Calculated properties

Within PET-OMat-S (machine-learned potential), double perovskite Ba2CaIrO6 (+0.8% uniaxial strain along [001]) (remark: not the ground state) is found to have an energy relative to the unstrained cell of 0.554 meV/atom and a uniaxial stress, positive in tension of 1.449 GPa. Within GGA-PBE, SrAl2HfO6 in Imm2, No. 44 (-1.6% biaxial strain in the (001) plane) is found to have an energy relative to the unstrained cell of 5.639 meV/atom and a mean in-plane stress, positive in tension of -5.178 GPa. ScAlSi2O7 in C2, No. 5 (-0.75% biaxial strain in the (100) plane) was studied in rigid-ion Morse (force field), where its energy relative to the unstrained cell equals 1.038 meV/atom and its mean in-plane stress, positive in tension equals -2.061 GPa. ordered Cd0.25Hg0.25Zn0.5S in P3m1, No. 156 (+1% biaxial strain in the (0001) plane) was studied in r²SCAN, where its energy relative to the unstrained cell equals 1.314 meV/atom and its mean in-plane stress, positive in tension equals 1.049 GPa. Within PET-OMat-S+D3(BJ) (machine-learned potential), trigonal SbI3 (+1% biaxial strain in the (0001) plane, other dimensions held) is found to have an energy relative to the unstrained cell of 0.785 meV/atom and a mean in-plane stress, positive in tension of 0.287 GPa. Within PBE+D3(BJ), ordered AlSe0.5S0.5 in P-6m2, No. 187 (-1.5% biaxial strain in the (0001) plane) is found to have an energy relative to the unstrained cell of 4.081 meV/atom and a mean in-plane stress, positive in tension of -1.933 GPa. Within PET-OMat-S (machine-learned potential), ordered In0.5Ga0.5Sb in P3m1, No. 156 (+2% uniaxial strain along [11-20], other dimensions held) is found to have an energy relative to the unstrained cell of 2.704 meV/atom and a uniaxial stress, positive in tension of 1.285 GPa. Within PET-OMAD-S (machine-learned potential), 10H-SiC in P3m1, No. 156 (+2% uniaxial strain along [1-100], other dimensions held) is found to have an energy relative to the unstrained cell of 5.962 meV/atom and a uniaxial stress, positive in tension of 9.109 GPa. Within GGA-PBE, a 2D form of ZrTe2 (+6% biaxial strain in its plane) is found to have an energy relative to the unstrained cell of 47.68 meV/atom and a mean in-plane stress, positive in tension of 2.521 N/m. hcp Cd in P63/mmc (-4.5% biaxial strain in the (10-10) plane, other dimensions held) was studied in CHGNet 0.3.0 (machine-learned potential), where its energy relative to the unstrained cell equals 27.90 meV/atom and its mean in-plane stress, positive in tension equals -5.355 GPa. Within GGA-PBEsol, CuAu-ordered AlGaAs2 in P-4m2 (+1.5% biaxial strain in the (110) plane) is found to have an energy relative to the unstrained cell of 3.170 meV/atom and a mean in-plane stress, positive in tension of 1.487 GPa. Within PET-OMat-S (machine-learned potential), ZrNbCN in P4/mmm, No. 123 (+3.6% biaxial strain in the (001) plane) is found to have an energy relative to the unstrained cell of 51.77 meV/atom and a mean in-plane stress, positive in tension of 17.83 GPa.